Relaxed structures from a DFT study of the reaction SiH3Cl* → SiH3* + Cl* on Si-terminated tetragonal MoSi2(112) precovered with 9.7 CO per nm²

They can include metastable forms and reference structures, such as a clean host or a free molecule. Learned potentials proposed many of the starting structures, and made any amorphous part.

A slab (C12Mo24O12Si60), relaxed in rev-vdW-DF2 with the first 48 atoms held:
108
Lattice="12.8556 0 0 -3.222 9.6417 0 0 0 27.5" pbc="T T F"
Si 3.178 3.18 6
Si 9.606 3.18 6
Si -0.039 6.394 6
Si 6.389 6.394 6
Si 3.172 9.608 6
Si 9.6 9.608 6
Si 5.609 2.397 6.673
Si 12.036 2.397 6.673
Si 2.392 5.611 6.673
Si 8.82 5.611 6.673
Si -0.825 8.825 6.673
Si 5.603 8.825 6.673
Mo 1.581 1.583 7.321
Mo 8.009 1.583 7.321
Mo 4.793 4.797 7.321
Mo 11.22 4.797 7.321
Mo 1.576 8.011 7.321
Mo 8.004 8.011 7.321
Si 3.982 0.769 7.968
Si 10.41 0.769 7.968
Si 0.765 3.983 7.968
Si 7.193 3.983 7.968
Si 3.977 7.197 7.968
Si 10.404 7.197 7.968
Si 3.196 3.199 8.641
Si 9.624 3.199 8.641
Si -0.02 6.413 8.641
Si 6.407 6.413 8.641
Si 3.191 9.627 8.641
Si 9.619 9.627 8.641
Mo 5.597 2.385 9.289
Mo 12.024 2.385 9.289
Mo 2.38 5.599 9.289
Mo 8.808 5.599 9.289
Mo -0.836 8.813 9.289
Mo 5.591 8.813 9.289
Si 1.57 1.571 9.937
Si 7.997 1.571 9.937
Si 4.781 4.785 9.937
Si 11.209 4.785 9.937
Si 1.564 7.999 9.937
Si 7.992 7.999 9.937
Si 4 0.787 10.609
Si 10.428 0.787 10.609
Si 0.784 4.001 10.609
Si 7.212 4.001 10.609
Si 3.995 7.215 10.609
Si 10.423 7.215 10.609
Mo 12.825 0.011 11.32
Mo 3.171 3.178 11.332
Mo 9.621 3.175 11.287
Mo -0.043 6.391 11.343
Mo 6.417 6.399 11.28
Mo 3.172 9.632 11.333
Si 8.887 5.541 11.817
Si 2.413 5.582 11.843
Si 5.595 2.393 11.937
Si 11.998 2.436 11.915
Si -0.845 8.792 11.913
Si 5.564 8.806 11.904
Si 7.958 8.192 12.455
Si 1.566 1.599 12.628
Si 8.039 1.591 12.632
Si 4.847 4.824 12.608
Si 11.174 4.825 12.737
Si 1.565 8.002 12.652
Mo 4.024 7.209 13.177
Mo 10.319 7.246 13.234
Mo 4.006 0.792 13.323
Mo 10.398 0.801 13.335
Mo 7.255 3.968 13.251
Mo 0.816 4.067 13.417
Si 7.708 6.352 13.789
Si 9.629 3.211 13.894
Si 3.194 9.486 13.886
Si 3.098 3.166 13.999
Si -0.123 6.458 13.976
Si 9.543 9.587 13.954
Si 2.2 6.124 14.396
Si -0.623 2.278 14.489
Si 5.59 2.555 14.507
Si -1.049 9.068 14.474
Si 5.717 8.51 14.588
Si 5.306 5.903 14.886
C 10.046 6.518 15.094
C 10.411 0.553 15.325
C 4.051 0.681 15.329
C 6.734 1.248 15.251
C 4.293 3.597 15.312
C 7.528 4.05 15.255
C 0.928 3.836 15.405
C 10.958 3.213 15.632
C 6.659 7.085 15.623
C -0.388 7.698 15.663
O 4.62 4.772 15.95
O 9.956 6.131 16.182
O 7.344 1.179 16.31
C 2.316 6.267 16.266
O 7.685 4.084 16.406
C 4.912 8.904 16.406
O 10.538 0.501 16.489
O 4.116 0.618 16.492
O 1.027 3.739 16.564
O 7.372 7.16 16.616
O 10.707 3.496 16.742
O -0.295 7.404 16.808
O 2.456 6.528 17.373
O 4.671 8.474 17.442
